Simulation summary

r²SCAN+U run on CuFeF6 (space group Fm-3m, cubic) finished: bulk over shear modulus = 2.09, longitudinal sound speed = 7.28 km/s, transverse sound speed = 3.93 km/s, mean sound speed = 4.39 km/s, Debye temperature = 548 K, minimum lattice thermal conductivity = 1.5 W/(m K)
r2SCAN run on CrCoSi (space group Pnma) finished: bulk over shear modulus = 1.35, longitudinal sound speed = 7.22 km/s, transverse sound speed = 4.41 km/s, mean sound speed = 4.87 km/s, Debye temperature = 634 K, minimum lattice thermal conductivity = 1.7 W/(m K)
r2SCAN run on LiYbAlF6 (space group P-31c, trigonal) finished: bulk over shear modulus = 2.00, longitudinal sound speed = 4.99 km/s, transverse sound speed = 2.74 km/s, mean sound speed = 3.05 km/s, Debye temperature = 398 K, minimum lattice thermal conductivity = 1.1 W/(m K)
r2SCAN run on Ni8ZnSi2 (space group Immm, orthorhombic) (remark: metallic, and in good metals electrons carry most of the heat) finished: bulk over shear modulus = 2.57, longitudinal sound speed = 6.18 km/s, transverse sound speed = 3.13 km/s, mean sound speed = 3.51 km/s, Debye temperature = 470 K, minimum lattice thermal conductivity = 1.4 W/(m K)
r²SCAN+rVV10 run on C10H14MgN4O8 (space group P-1, triclinic) finished: bulk over shear modulus = 2.12, longitudinal sound speed = 4.43 km/s, transverse sound speed = 2.38 km/s, mean sound speed = 2.66 km/s, Debye temperature = 381 K, minimum lattice thermal conductivity = 1.2 W/(m K)
r2SCAN run on Y5Cu4In (space group P4/mmm) (remark: metallic, and in good metals electrons carry most of the heat) finished: bulk over shear modulus = 2.04, longitudinal sound speed = 4.39 km/s, transverse sound speed = 2.39 km/s, mean sound speed = 2.67 km/s, Debye temperature = 284 K, minimum lattice thermal conductivity = 0.65 W/(m K)
r2SCAN run on GaAl3As4 (space group P-43m, cubic) finished: bulk over shear modulus = 1.65, longitudinal sound speed = 5.76 km/s, transverse sound speed = 3.33 km/s, mean sound speed = 3.70 km/s, Debye temperature = 388 K, minimum lattice thermal conductivity = 0.86 W/(m K)
r2SCAN run on V15Rh (space group Pm-3m, cubic) (remark: metallic, and in good metals electrons carry most of the heat) finished: bulk over shear modulus = 3.71, longitudinal sound speed = 6.06 km/s, transverse sound speed = 2.70 km/s, mean sound speed = 3.04 km/s, Debye temperature = 383 K, minimum lattice thermal conductivity = 1.1 W/(m K)
r2SCAN run on ZnAl10O16 (space group R3m, rhombohedral) finished: bulk over shear modulus = 1.84, longitudinal sound speed = 9.65 km/s, transverse sound speed = 5.41 km/s, mean sound speed = 6.03 km/s, Debye temperature = 854 K, minimum lattice thermal conductivity = 2.6 W/(m K)
r2SCAN run on CaPd9In2 (space group P4/mmm, tetragonal) (remark: metallic, and in good metals electrons carry most of the heat) finished: bulk over shear modulus = 3.67, longitudinal sound speed = 4.26 km/s, transverse sound speed = 1.91 km/s, mean sound speed = 2.15 km/s, Debye temperature = 252 K, minimum lattice thermal conductivity = 0.70 W/(m K)
r2SCAN run on ScHfNi (space group Pnma, orthorhombic) (remark: metallic, and in good metals electrons carry most of the heat) finished: bulk over shear modulus = 2.55, longitudinal sound speed = 4.42 km/s, transverse sound speed = 2.24 km/s, mean sound speed = 2.52 km/s, Debye temperature = 283 K, minimum lattice thermal conductivity = 0.71 W/(m K)
r2SCAN run on TbFeC2 (space group Amm2) (remark: metallic, and in good metals electrons carry most of the heat) finished: bulk over shear modulus = 1.62, longitudinal sound speed = 5.98 km/s, transverse sound speed = 3.48 km/s, mean sound speed = 3.86 km/s, Debye temperature = 495 K, minimum lattice thermal conductivity = 1.3 W/(m K)